{"formula": "SiH2Cl2 on fluorinated α-Al2O3(0001), bridging F density 15.3 × 10¹⁴ cm⁻²", "case": "0.73 intact molecules per nm²", "xc": "r²SCAN+rVV10", "shortest nonbonded distance from adsorbate Cl to surface Al [Å]": 3.80, "largest change in Si-Cl bond length on adsorption [Å]": 0.003, "largest change in Si-H bond length on adsorption [Å]": -0.001}
{"formula": "SiMeCl3 adsorbed on bare NiAl(110)", "case": "1.08 intact molecules per nm²", "xc": "r²SCAN+rVV10", "remark": "at best metastable, as a reacted form is lower in r2SCAN+rVV10", "shortest nonbonded distance from adsorbate Cl to surface Al [Å]": 3.52, "largest change in Si-Cl bond length on adsorption [Å]": 0.008, "largest change in Si-C bond length on adsorption [Å]": -0.005, "largest change in C-H bond length on adsorption [Å]": 0.003}